Computed values

Task: estimate the ωB97M-V/SMD//B3LYP-D4 result for the second transition state in the aqueous cleavage of the Si-O bond of SiF3-OAl(OH)3⁻ (a cluster model of a silicate of Al) by water (3 further explicit waters, in pure water, associative path; at this point: H transfer).
Answer: Si-O Wiberg bond order (bond to the leaving group) 0.79, intrinsic atomic orbital charge on the central Si 2.00 e and intrinsic atomic orbital charge on the leaving O -1.08 e

Task: estimate the ωB97M-V/SMD//B3LYP-D4 result for the first intermediate in the aqueous cleavage of the Si-O bond of SiF3-OAl(OH)3⁻ (a cluster model of a silicate of Al) by water (helped by H3PO4) (3 further explicit waters, etchant at 1 mol/L, associative path; at this point: adduct).
Answer: Si-O Wiberg bond order (bond to the leaving group) 0.75, intrinsic atomic orbital charge on the central Si 1.96 e and intrinsic atomic orbital charge on the leaving O -1.04 e

Task: estimate the ωB97M-V/SMD//B3LYP-D4 result for the third transition state (TS3) in the mechanism by which H$_3$PO$_4$ breaks the Si–O bond of Si(OH)$_3$-OSiH$_3$ (a cluster representing SiO$_2$) in water (1 further explicit water, etchant at 1 mol/L, associative path; at this point: Si-O breaks).
Answer: Si-O Wiberg bond order (bond to the leaving group) 0.16, intrinsic atomic orbital charge on the central Si 1.91 e and intrinsic atomic orbital charge on the leaving O -0.87 e

Q: What does ωB97M-V/SMD//B3LYP-D4 give for the second transition state in the aqueous cleavage of the Si-O bond of SiF3-OTi(OH)3 (a cluster model of a silicate of Ti) by H3PO4 (3 further explicit waters, etchant at 1 mol/L, associative path; at this point: 2 H transfers)?
A: The Si-O Wiberg bond order (bond to the leaving group) is 0.65, the intrinsic atomic orbital charge on the central Si is 2.00 e and the intrinsic atomic orbital charge on the leaving O is -0.88 e.

Task: estimate the ωB97M-V/SMD//B3LYP-D4 result for transition state no. 3 for Si-O bond cleavage of the SiO$_2$ cluster model Si(OSiH$_3$)F$_2$-OSiH$_3$ by aqueous H$_3$O⁺-assisted acid hydrolysis (1 further explicit water, etchant at 1 mol/L, associative path; at this point: H transfer).
Answer: Si-O Wiberg bond order (bond to the leaving group) 0.75, intrinsic atomic orbital charge on the central Si 2.02 e and intrinsic atomic orbital charge on the leaving O -1.02 e

Q: What does ωB97M-V/SMD//B3LYP-D4 give for Si(OSiH$_3$)(OH)$_2$-OSiH$_3$ + H2O (aq), TS3 of Si-O cleavage, SiO$_2$ cluster model (4 further explicit waters, in pure water, associative path; at this point: H transfer)?
A: The Si-O Wiberg bond order (bond to the leaving group) is 0.41, the intrinsic atomic orbital charge on the central Si is 1.86 e and the intrinsic atomic orbital charge on the leaving O is -0.90 e.

Q: What does ωB97M-V/SMD//B3LYP-D4 give for the second intermediate in the aqueous cleavage of the Si-O bond of Si(OSiH3)(OH)F-OSiH3 (a cluster model of SiO2) by two HF (3 further explicit waters, etchant at 1 mol/L, its parts already together, associative path; at this point: adduct)?
A: The Si-O Wiberg bond order (bond to the leaving group) is 0.41, the intrinsic atomic orbital charge on the central Si is 1.98 e and the intrinsic atomic orbital charge on the leaving O is -0.85 e.

Task: estimate the ωB97M-V/SMD//B3LYP-D4 result for the third intermediate in the aqueous cleavage of the Si-O bond of Si(NH2)3-OSiH3 (a cluster model of silicon oxynitride) by F⁻ with NH4⁺ (3 further explicit waters, etchant at 1 mol/L, its parts already together, associative path; at this point: adduct).
Answer: Si-O Wiberg bond order (bond to the leaving group) 0.57, intrinsic atomic orbital charge on the central Si 1.79 e, intrinsic atomic orbital charge on the leaving O -1.04 e and Si-F Wiberg bond order (new bond) 0.47